Computed values

DD-RSH-CAM predicts that W-site Sn (Sn_W) in 2H-tungsten diselenide (#194) has a charge-state transition level (0/-) referenced to the VBM of 0.57 eV, a charge-state transition level (0/-) under the CBM of 0.94 eV, a charge-state transition level (-/2-) referenced to the VBM of 1.09 eV and a charge-state transition level (-/2-) under the CBM of 0.42 eV. DFT-LDA predicts that wz-Al0.75Sc0.25N with O impurities on 6.25% of anion lattice sites, compensated by vacancies on 2.08% of cation lattice sites ((0001) film at +2% biaxial strain, one quasi-random Al35Sc12N45O3 cell) (remark: the same calculation in HSE06 missed its lab check) has a calculated bandgap energy (counting any defect levels) of 3.0 eV. ωB97M-V//ωB97X-D3(BJ) gives the gas-phase dissociation Pd(O2CH)2⁻ → Pd(O2CH)⁻ (rearranged) + O2CH (remark: not checked against measurements) a dissociation energy at 0 K of 4.37 eV. PBE0-D3(BJ)//ωB97X-D3(BJ) predicts that gaseous WCl5(SMe2) (name: pentachloro(dimethyl sulfide)tungsten) (remark: not checked against measurements) has a vertical ionisation energy (VIE) of 8.06 eV, an adiabatic ionization energy of 7.88 eV, a vertical first electron affinity of 2.88 eV, an AEA of 3.13 eV and an anion vertical detachment energy of 3.36 eV. r²SCAN molecular dynamics predicts that one impact of a neutral 4 eV Xe atom on bare Pt(111) slab (incident at 45° from the normal, on a line that passes 0.94 Å from Pt at the top and 1.90 Å from Pt at the top, slab at 0 K, at the moment of the greatest force on the projectile) (remark: one trajectory, not a mean) has a force on the bombarding species of 4.9 eV/Å, a nearest-neighbour projectile–Pt separation dNN of 2.37 angstrom and a projectile depth below the topmost host atom (negative if above) of -2.21 angstrom. CCSD(T)//ωB97X-D3(BJ) gives the gas-phase dissociative electron attachment e⁻ + SiMe2(tBu) → SiMe2 + tBu⁻ (remark: not checked against measurements) a 0 K thermochemical limit for the reaction of 2.33 eV. GGA-PBEsol gives Al in place of W in the W(110)/HfO2 (amorphous)/W(110) heterostructure with a surplus of 6.2 O per nm² (in the electrode's outer plane at interface 1, at a site bonded to 2 O + 6 W, 8.8×10¹³ per cm²) (remark: one site in one model) a net atomic charge of Al from Bader analysis of 1.66 e. HSE06 hybrid DFT predicts that In-site W (W_In) in cubic indium(III) phosphide (#216) (with the pure elements as reservoirs) (remark: a hybrid suits this metal reservoir poorly; not checked against measurements) has an energy of defect formation with the Fermi level at the gap centre of 2.40 eV, an energetically most favorable charge state, Fermi level halfway between VBM and CBM of 1 e, an energy of formation for net charge +1 with the electron chemical potential at the VBM of 1.70 eV and an energy of formation for net charge 0 with the electron chemical potential at the VBM of 2.85 eV. r2SCAN meta-GGA gives a Ga atom (bonded to 4 O; to 5 O without the defect; 2.36 Å from the defect) at an O vacancy (charge 0; the missing O was bonded to 2 In and 1 Ga; nearest metals In at 1.7 Å, In at 2.1 Å, Ga at 2.4 Å, Ga at 3.1 Å and Ga at 3.4 Å) in amorphous InGaZnO4 (cooled at 270 K/ps) (remark: not checked against measurements; a learned potential made the glass; the structure isn't a minimum in HSE06; with the core hole its sign may differ) an initial-state ΔBE(Ga 1s) vs. the Ga mean in the defect-free film of 0.52 eV and an initial-state Ga 1s core-level shift (CLS) from the same atom's binding energy in the pristine structure of 0.45 eV. rev-vdW-DF2 gives Si(OEt)4 adsorbed on bare NiSi(010), in the setting Pnma, whose b is the shortest axis (coverage 0.44 per nm², intact) (remark: the thin slab distorts; the surface is metastable, as it has a lower form) a d_min(O_ads-Si_surf) of 2.02 angstrom. r²SCAN with semicore states gives an O atom (bonded to 3 In at 2.09 to 2.30 Å) in amorphous In-Ga-Zn-O (In:Ga:Zn = 10:1:1) (defect-free, quenched sample 4) (remark: such values missed their lab check; a learned potential made the glass) a ¹⁷O quadrupolar coupling constant C_Q of 5.03 MHz. ωB97M-V/SMD//B3LYP-D4 with no outer waters predicts that aqueous-phase [Co(C3H5NO2S)(H2O)3] (octahedral, quartet, ligand bound by 1 amine N, 1 carboxyl O and 1 thiol S; ligand, in any protonation state: L-cysteinate) has a Co–O(carboxyl) Wiberg bond index of 0.17, a Co–N(amine) Wiberg bond index of 0.19, a Wiberg bond order from Co to the ligand's thiol S of 0.40, a WBI_min(Co–OH2) of 0.12 and a max Wiberg BO for Co–aqua bonds of 0.13. B2GP-PLYP-D3(BJ)//ωB97X-D3(BJ) gives the gas-phase ion-pair formation e⁻ + GaMe2(Me-amd) → GaMe2⁺ + Me-amd⁻ + e⁻ (Me-amd: N,N'-dimethylacetamidinato) (remark: not checked against measurements) a 0 K thermochemical limit for the reaction of 8.45 eV. r²SCAN on r²SCAN+rVV10 geometries gives the reaction Nb-O + H2O → Nb-OH + H-O of one molecule with one Nb-O bond in amorphous phase of Nb2O5 (at one 2.05 Å bond picked as typical, with the attacked Nb bonded to 7 O, and the leaving O to 2 Nb at an angle of 110° to the bond) (remark: barely checked against measurements; a learned potential made the glass; other bonds change too; probably about 0.2 eV too low, to judge by coupled cluster on molecules; the search is unsure in glasses with a metal; the attacked bond doesn't fully break) a transition-state energy relative to the gas-phase molecule and pristine glass of 0.89 eV. r2SCAN meta-GGA gives Ga,Nb-codoped polar orthorhombic ZrO2 (Pca2₁) with 3.12% Ga and 3.12% Nb on the cation sites (stress-free, one quasi-random Zr30GaNbO64 cell, uniform polarization reversal through the tetragonal structure) (remark: the same calculation in r2SCAN+rVV10 missed its lab check; real films switch at far lower fields) an intrinsic coercive field from the maximum slope of the switching path, forward of 6.4 MV/cm and a backward intrinsic coercive field (maximum-slope estimate from the switching path) of 7.1 MV/cm. HSE06 hybrid DFT gives an Au substitutional (Au_Si) in silicon-I (charge +1, spin 1, about Cs symmetry) (remark: the ground state is unsure) a total spin population on the Au atoms of 0.34 electrons and a total spin population on the Si atoms of 1.66 electrons.